crystal  space group  case  theory  remark  result
zinc-blende GeSi  F-43m  interstitial Pt, ordered model, neutral  HSE06 (partly with r²SCAN force constants) + T-matrix and Boltzmann transport  the same calculation in r2SCAN missed its lab check; may not be converged in the phonon mesh; from a small supercell, whose images affect the defect strongly; the real, disordered material conducts heat much less well; rough, as an atom is too loosely held to be harmonic  phonon thermal conductivity at 300 K and a defect density of 1 × 10¹⁷ cm⁻³ 130 W m-1 K-1; lattice thermal conductivity at 300 K for a defect concentration of 1 × 10¹⁸ cm⁻³ 115 W m-1 K-1; 300 K lattice thermal conductivity at a defect density of 1E19 cm-3 75.9 W m-1 K-1; phonon thermal conductivity at 300 K and a defect density of 1 × 10²⁰ cm⁻³ 29.3 W m-1 K-1
4H-silicon carbide  -  Ti at an interstitial site, 4H stacking, charge +2, 2 unpaired electrons, free carriers not scattering phonons, mean over directions  PBEsol (partly with r²SCAN force constants) + T-matrix and Boltzmann transport  the same calculation in r2SCAN missed its lab check on dopants that give free carriers; the defect's scattering is probably a little low; leaves out scattering by the defect's spin or reorientation; from a small supercell, whose images affect the defect strongly; the force constants are rough  phonon thermal conductivity at 300 K and a defect density of 1 × 10¹⁷ cm⁻³ 424 W m-1 K-1; lattice thermal conductivity at 300 K for a defect concentration of 1 × 10¹⁸ cm⁻³ 417 W m-1 K-1; 300 K lattice thermal conductivity at a defect density of 1E19 cm-3 361 W m-1 K-1; phonon thermal conductivity at 300 K and a defect density of 1 × 10²⁰ cm⁻³ 204 W m-1 K-1; κL at 300 K with 1 × 10²¹ defects/cm³ 82.9 W m-1 K-1
zinc-blende InAs  F-43m  Co on In's site, charge -1, 3 unpaired electrons, no free-carrier scattering, 1e20 defects/cm³  PBEsol (partly with r²SCAN force constants) + T-matrix and Boltzmann transport  the same calculation in r2SCAN missed its lab check on dopants that give free carriers; the defect's scattering is probably a little low; leaves out scattering by the defect's spin or reorientation; the host's gap nearly or wholly closes in this functional  lattice thermal conductivity κL at 300 K including only the force-constant perturbation of the defect 16.8 W m-1 K-1
cubic diamond (carbon)  -  substitutional Mg dopant, charge state 0, 2 unpaired spins, defect concentration 1e20 cm⁻³  r²SCAN + T-matrix and Boltzmann transport  this method missed its lab check; leaves out scattering by the defect's spin or reorientation; rough, as its spin state depends on the k-points; rough, as a distortion around the defect is nearly unstable; sensitive to a small gap between the defect's levels  lattice thermal conductivity at 300 K with defect scattering from the mass difference only 1210 W m-1 K-1; lattice thermal conductivity κL at 300 K including only the force-constant perturbation of the defect 280 W m-1 K-1
indium gallium zinc oxide  R3m  N at the O position, ordered model, neutral defect with 1 unpaired electron, O site with 3 Ga and 1 Zn nearest neighbors, defect density 1e20 cm⁻³  HSE06 (partly with r²SCAN force constants) + T-matrix and Boltzmann transport  the same calculation in r2SCAN missed its lab check; leaves out scattering by the defect's spin or reorientation; the real, disordered material conducts heat much less well  phonon thermal conductivity parallel to the c-axis at T = 300 K 17.6 W m-1 K-1